| crystal | space group | case | functional | remark | result |
|---|---|---|---|---|---|
| alpha-quartz silica | P3221 | C incorporated on the O sublattice, net spin 1 μB at charge -1 and 0 μB at charge -2 | DFT-r2SCAN | one vibration describes it poorly; such values missed their lab check | electron–phonon coupling strength (Huang–Rhys factor) in charge state -1, from the geometry of charge state -2 19; effective harmonic phonon energy of the q = -1 potential energy curve in the -1/-2 configuration coordinate diagram 76 meV; electron–phonon coupling strength (Huang–Rhys factor) in charge state -2, from the geometry of charge state -1 34; effective harmonic phonon energy of the q = -2 potential energy curve in the -1/-2 configuration coordinate diagram 62 meV; emission bandwidth at 0 K for hole capture by a center of charge -2 0.52 eV |
| corundum (alumina) | - | Rh incorporated on the Al sublattice, net spin 2 μB at charge -2 and 1 μB at charge -3 | DFT-HSE06 | one charge is never the lowest (negative U); one vibration describes it poorly; such values missed their lab check | electron–phonon coupling strength (Huang–Rhys factor) in charge state -2, from the geometry of charge state -3 78; effective harmonic phonon energy of the q = -2 potential energy curve in the -2/-3 configuration coordinate diagram 33 meV; effective harmonic phonon energy of the q = -3 potential energy curve in the -2/-3 configuration coordinate diagram 43 meV; emission bandwidth at 0 K for hole capture by a center of charge -3 0.58 eV |
| monoclinic hafnium oxide | P21/c | Hg incorporated on the Hf sublattice, net spin 0 μB at charge 0 and 1 μB at charge -1 | DFT-r2SCAN | a lower electronic state was found; one vibration describes it poorly; such values missed their lab check | electron–phonon coupling strength (Huang–Rhys factor) in charge state 0, from the geometry of charge state -1 5.9; effective harmonic phonon energy of the q = 0 potential energy curve in the 0/-1 configuration coordinate diagram 63 meV; electron–phonon coupling strength (Huang–Rhys factor) in charge state -1, from the geometry of charge state 0 130; effective harmonic phonon energy of the q = -1 potential energy curve in the 0/-1 configuration coordinate diagram 31 meV |